First-principles data

[r²SCAN] minrecordite CaZnC2O6: conduction-band effective mass = 1.01 m0